Calculated properties

| formula | functional | remark | trans-sheet penetration energy barrier measured from the as-landed position [eV] |
|---|---|---|---|
| one Zr atom on defect-free freestanding single-layer 1T-PtS$_2$ | rev-vdW-DF2 on r2SCAN+rVV10 geometries | not checked against measurements; may not be converged; a trap on the path costs more to leave | 0.43 |
| one Ir atom on free-standing monolayer 1H-WS2 with one W vacancy | r2SCAN+rVV10 | not checked against measurements; leaving the opening costs more | 0.17 |